DFT results

With DFT (r2SCAN), we obtain for Sn2Ca5P6 (Pbam, No. 55) a bulk modulus of 55 GPa.
Calculations on Ti2Si (Pnma, No. 62) with DFT (r2SCAN) yield a bulk modulus of 142 GPa.
Calculations on Mg6CrS8 (Fm-3m) with DFT (r2SCAN) yield a bulk modulus of 71 GPa.
Calculations on BaNaSbS3 (P21/c, No. 14) with r2SCAN+rVV10 yield a bulk modulus of 34 GPa.
Calculations on Zr2PtGa8 (P4/mmm) with DFT (r2SCAN) yield a bulk modulus of 110 GPa.
With DFT (r2SCAN), we obtain for Ni8Sn (I4/mmm) a bulk modulus of 196 GPa.
Calculations on Ca2Pt4SnSi3 (P-4m2) with DFT (r2SCAN) yield a bulk modulus of 130 GPa.
With DFT (r2SCAN), we obtain for Ni5Te (P-62m, No. 189) a bulk modulus of 181 GPa.
With DFT (r2SCAN), we obtain for ZrAlSr2O6 (Fm-3m, No. 225) a bulk modulus of 165 GPa.
Calculations on Co4Ti4Si7 (I4/mmm, No. 139) with DFT (r2SCAN) yield a bulk modulus of 199 GPa.
Calculations on In4MnZnS8 (Cm, No. 8) with r2SCAN+rVV10 yield a bulk modulus of 46 GPa.
With DFT (r2SCAN), we obtain for SrBaGe3 (Cmcm, No. 63) a bulk modulus of 38 GPa.
With DFT (r2SCAN), we obtain for ordered Cs0.5Na0.5H (P4/nmm, No. 129) a bulk modulus of 14 GPa.
Calculations on MoCs2O2S2 (C2/c, No. 15) with r2SCAN+rVV10 yield a bulk modulus of 19 GPa.
With DFT (r2SCAN), we obtain for InGd3N (Pm-3m, No. 221) a bulk modulus of 86 GPa.
With r2SCAN+U, we obtain for RuCo2Ba3O9 (Cm, No. 8) a bulk modulus of 114 GPa.
Calculations on BeH4P2O4 (P41212, No. 92) with r2SCAN+rVV10 yield a bulk modulus of 24 GPa.
With r2SCAN+rVV10, we obtain for C12H10ClIN2 (P-1, No. 2) a bulk modulus of 13 GPa.
With DFT (r2SCAN), we obtain for delta-Ti3Hg (Pm-3m) a bulk modulus of 115 GPa.
Calculations on PdCoAg2F6 (P-1, No. 2) with r2SCAN+U yield a bulk modulus of 55 GPa.
With DFT (r2SCAN), we obtain for Co6BaAs4 (I4/mmm, No. 139) a bulk modulus of 121 GPa.
Calculations on AlMn2Ag2S6 (C2/m, No. 12) with DFT (r2SCAN) yield a bulk modulus of 60 GPa.
With DFT (r2SCAN), we obtain for GaNaGe (P63/mmc, No. 194) a bulk modulus of 37 GPa.
With r2SCAN+U, we obtain for Mn2BiO6 (P-31m, No. 162) a bulk modulus of 176 GPa.